transition-state theory on r2SCAN+rVV10 with PBEsol's prefactor predicts that a single Pt adatom at a B step (with a triangular microfacet) of Ti(0001) (remark: this method missed its lab check on barriers) has a periphery-diffusion hopping rate per path along the foot of the step at 25 °C of 2.8e+09 s⁻¹, a periphery-diffusion hopping rate per path along the foot of the step at 100 °C of 9.9e+09 s⁻¹ and a periphery-diffusion hopping rate per path along the foot of the step at 250 °C of 4.2e+10 s⁻¹.

transition-state theory on r2SCAN+rVV10 with PBEsol's prefactor predicts that the Cr monomer at an A step (square microfacet) on Ru(0001) (remark: this method missed its lab check on barriers; functionals disagree on its spin; the slab's magnetism may be an artefact) has a periphery-diffusion hopping rate per path along the foot of the step at 25 °C of 23000 s⁻¹, a periphery-diffusion hopping rate per path along the foot of the step at 100 °C of 1.1e+06 s⁻¹, a periphery-diffusion hopping rate per path along the foot of the step at 250 °C of 8.8e+07 s⁻¹ and a periphery-diffusion hopping rate per path along the foot of the step at 400 °C of 1e+09 s⁻¹.

transition-state theory on PBEsol gives a single Ta adatom at a B step (with a triangular microfacet) of Pt(111) (remark: the same calculation in r2SCAN+rVV10 missed its lab check on barriers; the adatom is metastable, as it's lower once it enters or rearranges the surface) a periphery-diffusion hopping rate per path along the foot of the step at 25 °C of 12 s⁻¹, a periphery-diffusion hopping rate per path along the foot of the step at 100 °C of 2200 s⁻¹, a periphery-diffusion hopping rate per path along the foot of the step at 250 °C of 830000 s⁻¹ and a periphery-diffusion hopping rate per path along the foot of the step at 400 °C of 2.2e+07 s⁻¹.

transition-state theory on r2SCAN+rVV10 gives a single Al adatom at an A step (with a square microfacet) of Zn(0001) (remark: this method missed its lab check on barriers; the search for paths was incomplete; the adatom is metastable, as it's lower once it enters or rearranges the surface; a saddle lies slightly off the traced path) a periphery-diffusion hopping rate per path along the foot of the step at 25 °C of 1.2e+09 s⁻¹, a periphery-diffusion hopping rate per path along the foot of the step at 100 °C of 6.4e+09 s⁻¹, a periphery-diffusion hopping rate per path along the foot of the step at 250 °C of 4.2e+10 s⁻¹ and a periphery-diffusion hopping rate per path along the foot of the step at 400 °C of 1.2e+11 s⁻¹.

transition-state theory on r2SCAN+rVV10 predicts that one adsorbed gold atom at a step with a triangular microfacet (B type) on the (111) surface of aluminum (remark: this method missed its lab check on barriers) has a periphery-diffusion hopping rate per path along the foot of the step at 25 °C of 48 s⁻¹, a periphery-diffusion hopping rate per path along the foot of the step at 100 °C of 6400 s⁻¹, a periphery-diffusion hopping rate per path along the foot of the step at 250 °C of 1.7e+06 s⁻¹ and a periphery-diffusion hopping rate per path along the foot of the step at 400 °C of 3.7e+07 s⁻¹.

transition-state theory on PBEsol with r2SCAN+rVV10's prefactor gives a single Pd atom adsorbed at a close-packed step of Au(100) (remark: the same calculation in r2SCAN+rVV10 missed its lab check on barriers) a periphery-diffusion hopping rate per path along the foot of the step at 25 °C of 1300 s⁻¹, a periphery-diffusion hopping rate per path along the foot of the step at 100 °C of 100000 s⁻¹, a periphery-diffusion hopping rate per path along the foot of the step at 250 °C of 1.5e+07 s⁻¹ and a periphery-diffusion hopping rate per path along the foot of the step at 400 °C of 2.4e+08 s⁻¹.

transition-state theory on RPBE gives a single Zn atom adsorbed at a close-packed step of Ni(100) (remark: the same calculation in r2SCAN+rVV10 missed its lab check on barriers) a periphery-diffusion hopping rate per path along the foot of the step at 25 °C of 1.3e+08 s⁻¹, a periphery-diffusion hopping rate per path along the foot of the step at 100 °C of 9.8e+08 s⁻¹, a periphery-diffusion hopping rate per path along the foot of the step at 250 °C of 1e+10 s⁻¹ and a periphery-diffusion hopping rate per path along the foot of the step at 400 °C of 3.6e+10 s⁻¹.

transition-state theory on r2SCAN+rVV10 predicts that a single Ni adatom at a close-packed step of Ir(100) (remark: this method missed its lab check on barriers; functionals disagree on its spin) has a periphery-diffusion hopping rate per path along the foot of the step at 25 °C of 0.27 s⁻¹, a periphery-diffusion hopping rate per path along the foot of the step at 100 °C of 140 s⁻¹, a periphery-diffusion hopping rate per path along the foot of the step at 250 °C of 170000 s⁻¹ and a periphery-diffusion hopping rate per path along the foot of the step at 400 °C of 8.7e+06 s⁻¹.